Calculated properties

PBEsol+SOC predicts that PuRu in Pm3̄m (uniaxial [110] strain of +1.6%) (remark: doubtful) has a net magnetization of 1.92 μB per atom. DFT-PBEsol gives Hf₄Fe₃Pt in Pmmm (AFM, alternating (100) planes) a net magnetization of 0.00 μB per atom. DFT-HSE06 gives MnGa₂Se₄ in I4̄ (uniaxial strain ∥ [001]: +1%, transverse dimensions constant) a net magnetization of 0.71 μB per atom. optB86b-vdW predicts that Cs2LiMnI6 in P-3m1 has a net magnetization of 0.40 μB per atom. N12 gives FeCoSi in Pnma (ε_biax = +2.4% in the (010) plane, all other strains zero) a net magnetization of 0.67 μB per atom. DFT-HSE06 predicts that Na2ScTiO4 in P2/m (+2.4% biaxial strain in the (001) plane) has a net magnetization of 0.12 μB per atom. revTPSS gives SrCa2CuSi2O8 in P-3m1 a net magnetization of 0.07 μB per atom. r2SCAN+rVV10 predicts that Co₂InAg₃Al₄ in Amm2 has a net magnetization of 0.13 μB per atom. HSEsol gives beta-O in R-3m (+2% biaxial strain in the (0001) plane, other dimensions held) a net magnetization of 1.00 μB per atom. LDA (VWN) predicts that CsTmS₂ in R3̄m (under biaxial strain of +1% in the (0001) plane) has a net magnetization of 0.50 μB per atom. vdW-DF2 predicts that CoPd₇ in I4/mmm has a net magnetization of 0.51 μB per atom. DFT-PBEsol predicts that NbCo₂ in P6₃/mmc (uniaxial [0001] strain of -0.5%) has a net magnetization of 0.26 μB per atom. DFT-r2SCAN gives ordered PbMnS₀.₅Te₁.₅ in C2/m (at the lattice parameters of Pb₂Cd₂STe₃) a net magnetization of 1.25 μB per atom. HSE12s gives W₂VSnS₈ in Imm2 (ε_biax = -2.25% in the (010) plane, all other strains zero) a net magnetization of 0.13 μB per atom. SCAN+rVV10 predicts that MnReB₈ in P2/m has a net magnetization of 0.08 μB per atom. HSE06+D3(BJ) gives PtNO₂F₆ in Cmmm (uniaxial strain ∥ [010]: +1.6%, transverse dimensions constant) a net magnetization of 0.10 μB per atom. DFT (LDA) gives epsilon carbide (Fe₃C) (ε_biax = -2.25% in the (0001) plane, all other strains zero) a net magnetization of 1.18 μB per atom. Measurements on unstrained Fe3C (cementite, Pnma) find a saturation moment per atom of 1.2 μB (291 K, average per Fe atom at 18 C). DFT (LDA) gives VAu₃ in Pm3̄m (up-up-down-down magnetic structure) a net magnetization of 0.00 μB per atom. WC gives Co₃Si in Fm3̄m a net magnetization of 0.93 μB per atom. DFT (LDA) gives Co₂NiSn in P4/mmm (at the lattice parameters of Co₂NiGa) a net magnetization of 0.37 μB per atom. LDA+SOC predicts that Fe₂Al in P3̄m1 has a net magnetization of 1.36 μB per atom. DFT-PBEsol predicts that β-Mn₂V₂O₇ (ε_biax = -2.4% in the (001) plane, all other strains zero) (remark: doubtful: it relaxed to a cell whose proportions differ from the given one's by over 8%) has a net magnetization of 0.91 μB per atom. DFT-r2SCAN gives MnFe₂Si in P4/mmm (↑↑↓ spin order) a net magnetization of 0.29 μB per atom. Measurements on MnFe2Si (L2_1, Fm-3m) find a saturation moment per atom of 0.44 μB. DFT-r2SCAN gives BaCrS₂ in P4/nmm (under biaxial strain of +3% in the (001) plane) a net magnetization of 1.00 μB per atom.